Calculated properties

r2SCAN+rVV10 gives HF-modified hydroxylated α-quartz SiO2(0001), starting from 9.7 geminal silanols per nm² and adsorbing 2.8 HF per nm² (1.44 nm² slab cell) (remark: from a provisional projection) a back-bond strength as mean ICOHP before modification, Si–O bonds that stay intact at surface Si bonding to 1 added F of -8.92 eV and a final-state average ICOHP of the unbroken back bonds to O of surface Si atoms having 1 added F neighbors of -9.12 eV.

r2SCAN+rVV10 gives the clean amorphous HfO2 surface after O-to-S exchange at 10.0 sites per nm² (1.20 nm² slab cell) (remark: a rebuilt layer, which a real surface needn't reach; from a provisional projection; one patch of a glass that a learned potential made; the slab may be too thin) a back-bond strength as mean ICOHP before modification, Hf–O bonds that stay intact at surface Hf bonding to 1 added S of -4.74 eV and a final-state average ICOHP of the unbroken back bonds to O of surface Hf atoms having 1 added S neighbors of -4.82 eV.

r2SCAN+rVV10 gives an otherwise bare Y2O3(111) slab in the bixbyite structure carrying 1.5 adsorbed HF per nm² (1.94 nm² slab cell) (remark: from a provisional projection) a back-bond strength as mean ICOHP before modification, Y–O bonds that stay intact at surface Y bonding to 1 added F of -4.04 eV and a final-state average ICOHP of the unbroken back bonds to O of surface Y atoms having 1 added F neighbors of -3.60 eV.

r2SCAN+rVV10 predicts that an otherwise bare In2O3(111) slab in the bixbyite structure carrying 0.6 adsorbed HCl per nm² (1.78 nm² slab cell) (remark: from a provisional projection) has a back-bond strength as mean ICOHP before modification, In–O bonds that stay intact at surface In bonding to 1 added Cl of -3.83 eV and a final-state average ICOHP of the unbroken back bonds to O of surface In atoms having 1 added Cl neighbors of -3.52 eV.

r2SCAN+rVV10 predicts that the initially clean (0001) facet of α-phase Al2O3 with HF adsorbed to a surface density of 5.1 × 10¹⁴ molecules/cm² (1.37 nm² slab cell) (remark: a rebuilt layer, which a real surface needn't reach; from a provisional projection) has a back-bond strength as mean ICOHP before modification, Al–O bonds that stay intact at surface Al bonding to 1 added F of -6.15 eV and a final-state average ICOHP of the unbroken back bonds to O of surface Al atoms having 1 added F neighbors of -5.67 eV.

r2SCAN+rVV10 predicts that restructured amorphous InGaZnO4 bearing OH groups, of which 5.2 per nm² have been replaced with chlorine (1.16 nm² slab cell) (remark: a rebuilt layer, which a real surface needn't reach; from a provisional projection; one patch of a glass that a learned potential made) has a back-bond strength as mean ICOHP before modification, Ga–O bonds that stay intact at surface Ga bonding to 1 added Cl of -6.02 eV and a final-state average ICOHP of the unbroken back bonds to O of surface Ga atoms having 1 added Cl neighbors of -5.93 eV.

r2SCAN+rVV10 gives hydroxylated monoclinic ZrO2(-111), with 4.5 bridging OH per nm², after adsorbing 6.0 HCl per nm² (1.33 nm² cell) (remark: a rebuilt layer, which a real surface needn't reach; from a provisional projection) a back-bond strength as mean ICOHP before modification, Zr–O bonds that stay intact at surface Zr bonding to 1 added Cl of -3.93 eV and a final-state average ICOHP of the unbroken back bonds to O of surface Zr atoms having 1 added Cl neighbors of -4.02 eV.

r2SCAN+rVV10 predicts that hydroxylated wurtzite ZnO(0001) with 5.6 bridging OH per nm², after adsorbing 5.5 HF per nm² (1.08 nm² slab cell) (remark: a rebuilt layer, which a real surface needn't reach; from a provisional projection; the polar slab has an unscreened field) has a back-bond strength as mean ICOHP before modification, Zn–O bonds that stay intact at surface Zn bonding to 1 added F of -2.01 eV and a final-state average ICOHP of the unbroken back bonds to O of surface Zn atoms having 1 added F neighbors of -2.02 eV.

r2SCAN+rVV10 gives initially clean anatase TiO2(101) after adsorption of 1.7 HCl/nm² (1.16 nm² slab cell) (remark: from a provisional projection) a back-bond strength as mean ICOHP before modification, Ti–O bonds that stay intact at surface Ti bonding to 1 added Cl of -4.78 eV and a final-state average ICOHP of the unbroken back bonds to O of surface Ti atoms having 1 added Cl neighbors of -3.98 eV.

r2SCAN+rVV10 predicts that the previously adsorbate-free (100) face of MgO loaded with 11.4 HF per square nanometer (1.41 nm² slab cell) (remark: a rebuilt layer, which a real surface needn't reach; from a provisional projection) has an ICOHP before modification, averaged over the intact back bonds between O and lifted surface Mg bound to 2 added F of -1.41 eV and a post-modification average ICOHP of the intact back-bonds to O from a raised surface Mg coordinated to 2 added F of -1.29 eV.